DFT results

rhombohedral PrTlTe2 [R-3m, No. 166], CB electrons; r2SCAN + spin-orbit coupling (remark: The undoped crystal's own electrons and holes change the coefficient by 10 μV/K or more up to 10¹⁸ per cm³ at 600 K and up to 10¹⁹ at 900 K, and the second set's often at heavier doping and lower temperature too. Those values hang on the gap, and on giving electrons and holes the same relaxation time. r2SCAN usually makes a gap too narrow. In the DFT code and without spin-orbit coupling, HSE06 gives these bands a gap of 0.95 eV); Seebeck coefficient at 900 K (doping 1e+18 per cm³) -75 μV/K; Seebeck coefficient at 900 K (doping 1e+19 per cm³) -487 μV/K; Seebeck coefficient at 900 K (doping 1e+20 per cm³) -325 μV/K; Seebeck coefficient at 900 K (doping 1e+21 per cm³) -137 μV/K
triclinic Mo2La2O9 [P1, No. 1]; HSE06 hybrid DFT; electronic permittivity 4.03; refractive index 2.01; birefringence 0.085; reflectance below the gap 0.112; electronic polarisability 22.4 Å³ per formula unit
tetragonal CrGeSbO6 [P4_2nm, No. 102]; r2SCAN+U and HSE06 (remark: signs depend on the cell's orientation); piezoelectric strain coefficient (d15) -0.2 pC/N; piezoelectric strain coefficient (d31) 0.0 pC/N; piezoelectric strain coefficient (d33) 0.0 pC/N
CaGeSeO6 [P312], at 300 K; r2SCAN meta-GGA; lattice thermal conductivity (a) 17 W/(m K); lattice thermal conductivity (b) 17 W/(m K); lattice thermal conductivity (c) 6.9 W/(m K)